Computed values

| Formula | System | Functional | Remark | Energy of the heaped or upright form less the flat-lying form [eV] |
|---|---|---|---|---|
| clean TaC(100) surface with an adsorbed Pt_6 cluster | adsorbed without reacting with the surface | PBEsol | the same calculation in r2SCAN+rVV10 missed its lab check | -0.10 |
| Rh cluster with 5 atoms on Ag(111) | adsorbed without reacting with the surface | PBEsol | the same calculation in r2SCAN+rVV10 missed its lab check | 0.28 |
| Ir_3 on O-terminated TiN(111), O filling every site of the next N layer | adsorbed without reacting with the surface | r2SCAN+rVV10 | this method missed its lab check; rests on an intact structure that is metastable against reacting with the surface; the flat form may be barely stable, or a saddle; an idealized termination | -0.45 |
| a 6-atom Pt cluster on bare wurtzite ZnO(10-10) | unreacted with the surface | PBEsol | the same calculation in r2SCAN+rVV10 missed its lab check; rests on an intact structure that is metastable against reacting with the surface | -0.50 |
| 3-atom Mo cluster on bare Si0.5Ge0.5(100), with buckled dimers (p(2×2)) | adsorbed without reacting with the surface | rev-vdW-DF2 | the same calculation in r2SCAN+rVV10 missed its lab check; an atom lies within the surface; may include a change of the surface itself; rests on an intact structure that is metastable against reacting with the surface; the flat form isn't level | -0.45 |
| 4-atom bismuth nucleus on the graphene surface | adsorbed without reacting with the surface | rev-vdW-DF2 | the same calculation in r2SCAN+rVV10 missed its lab check | -1.66 |
| Au cluster with 5 atoms on Cu(100) | adsorbed without reacting with the surface | PBEsol | the same calculation in r2SCAN+rVV10 missed its lab check; a larger cell may hold a lower, longer shape | 0.99 |
| a 3-atom Ni cluster on hydroxylated α-Al2O3(0001), with 15.3 bridging OH per nm² | unreacted with the surface | PBEsol | the same calculation in r2SCAN+rVV10 missed its lab check; the flat form isn't level | -0.78 |
| clean GaAs(110) surface with an adsorbed Cu_4 cluster | adsorbed without reacting with the surface | HSE06+D3(BJ)//r2SCAN+rVV10 | the same calculation in r2SCAN+rVV10 missed its lab check; an atom lies within the surface; rests on an intact structure that is metastable against reacting with the surface; the flat form isn't level | -0.17 |
| clean GaN(10-10) surface with an adsorbed Au_6 cluster | adsorbed without reacting with the surface | rev-vdW-DF2 | the same calculation in r2SCAN+rVV10 missed its lab check; a larger cell may hold a lower, longer shape | -0.20 |
| a 5-atom Ru cluster on α-cristobalite SiO2(101) with 4.9 NH2 per nm² | unreacted with the surface | rev-vdW-DF2 | the same calculation in r2SCAN+rVV10 missed its lab check; may include a change of the surface itself; the surface is metastable, as it has a lower form | -2.03 |
| cluster of 6 Cu atoms on a MoSe2 monolayer | adsorbed without reacting with the surface | PBEsol | the same calculation in r2SCAN+rVV10 missed its lab check | -0.27 |
| cluster of 6 Cu atoms on Si(100)-(2×1) whose dimers each bear one OH group and one H atom, with the OH groups confined to one side of the row | adsorbed without reacting with the surface | PBEsol | the same calculation in r2SCAN+rVV10 missed its lab check; an atom lies within the surface; rests on an intact structure that is metastable against reacting with the surface; the flat form isn't level | 0.03 |
| Cu cluster with 2 atoms on Ir(111) | adsorbed without reacting with the surface | RPBE | the same calculation in r2SCAN+rVV10 missed its lab check | 1.69 |
| In_5 cluster on the clean m-HfO2(-111) surface | adsorbed without reacting with the surface | rev-vdW-DF2 | the same calculation in r2SCAN+rVV10 missed its lab check; a larger cell may hold a lower, longer shape; the flat form isn't level | 0.33 |
| a 6-atom Ir cluster on W(110) | unreacted with the surface | PBEsol | the same calculation in r2SCAN+rVV10 missed its lab check | 3.35 |